{"compound": "Fr6SnCl8", "space_group": "R-3, No. 148", "method": "r2SCAN+rVV10", "hole mass (in the ab plane) [m_e]": 19, "hole mass (along c) [m_e]": 41}
{"compound": "Sc6PtAs2", "space_group": "P-62m, No. 189", "method": "DFT-r2SCAN", "bulk modulus [GPa]": 91}
{"compound": "ordered BaIn0.5Ga1.5", "space_group": "Cm, No. 8", "method": "DFT-r2SCAN", "unscreened plasma energy of free electrons [eV]": 2.25, "least unscreened plasma energy over polarisations [eV]": 1.82, "lowest plasmon [eV]": 11.00, "sunlight absorbed by an opaque piece [%]": 43, "daylight through a 10 nm film [%]": 15, "width of hyperbolic range [eV]": 0.00}
{"compound": "RbTlZnF6", "space_group": "P312, No. 149", "method": "r2SCAN shifted to the HSE06 gap", "refractive index at long wavelengths": 1.46, "electronic permittivity": 2.12, "refractive index at 589 nm": 1.47, "birefringence at long wavelengths": 0.027, "birefringence at 589 nm": 0.029, "Abbe number": 57}
{"compound": "Pt6CuSn", "space_group": "P4/mmm, No. 123", "method": "DFT-r2SCAN", "remark": "metallic, and in good metals electrons carry most of the heat", "bulk over shear modulus": 3.90, "longitudinal sound speed [km/s]": 4.12, "transverse sound speed [km/s]": 1.80, "mean sound speed [km/s]": 2.04, "Debye temperature [K]": 244, "minimum lattice thermal conductivity [W/(m K)]": 0.70}
{"compound": "Fe2(PO4)Cl", "space_group": "C2/c, No. 15", "method": "r2SCAN+U", "effective density of valence states at 300 K [per cm³]": 7.3e+20, "distance to the next valence band of its spin [eV]": 0.00, "distance to the valence top of the other spin [eV]": 0.08}
{"compound": "OsBr5Cl", "space_group": "P-1, No. 2", "method": "r2SCAN+rVV10", "electron mass within layers [m_e]": 1.9, "electron density of states mass [m_e]": 4.5, "effective density of conduction states at 300 K [per cm³]": 2.4e+20, "distance to the next conduction band of its spin [eV]": 0.17, "hole mass [m_e]": 0.79, "hole mass within layers [m_e]": 0.53}
{"compound": "Sr3CrP3", "space_group": "Cmce", "method": "r2SCAN+rVV10", "formation energy [eV per atom]": -1.09}
{"compound": "Tl2TaBr4Cl2", "space_group": "C2/m, No. 12", "method": "r2SCAN+rVV10", "net magnetic moment [μB per atom]": 0.00}
{"compound": "V3W3Al2", "space_group": "R32, No. 155", "method": "DFT-r2SCAN", "resistivity times mean free path along worst axis [×10⁻¹⁶ Ω m²]": 18.9, "spin polarisation of current [%]": -35}
{"compound": "Zr2Co2Sn", "space_group": "P4/mbm, No. 127", "method": "DFT-r2SCAN", "log moment slope with log volume": 1.12, "hydrostatic bulk modulus [GPa]": 131}
{"compound": "Ba4NbAs4", "space_group": "P4_2/nmc, No. 137", "method": "DFT-HSE06", "calculated gap of one spin [eV]": 1.58}
{"compound": "La2HfO5", "space_group": "Cmcm, No. 63", "method": "DFT-r2SCAN", "electrons per atom (filled shells, La 5d)": 1.2, "band centre from the valence band top (filled shells, La 5d) [eV]": -2.01, "electrons per atom (filled shells, La 4f)": 0.2, "band centre from the valence band top (filled shells, La 4f) [eV]": -1.19, "electrons per atom (filled shells, Hf 5d)": 1.7, "band centre from the valence band top (filled shells, Hf 5d) [eV]": -2.35}
{"compound": "Au2S", "space_group": "P4/nmm, No. 129", "method": "r2SCAN+rVV10", "nearest neighbours (Au–S) [Å]": 2.39}
{"compound": "MgCo5MnO12", "space_group": "P1, No. 1", "method": "r2SCAN+U+rVV10", "hole mass within layers [m_e]": 2.4, "hole density of states mass [m_e]": 3.1, "effective density of valence states at 300 K [per cm³]": 1.4e+20, "distance to the next valence band of its spin [eV]": 0.08, "distance to the valence top of the other spin [eV]": 0.11}
{"compound": "Y4BiPSe2", "space_group": "P2/m, No. 10", "method": "r2SCAN+rVV10", "nearest neighbours (Y–P) [Å]": 2.82, "nearest neighbours (Y–Se) [Å]": 2.86, "nearest neighbours (Y–Bi) [Å]": 3.01}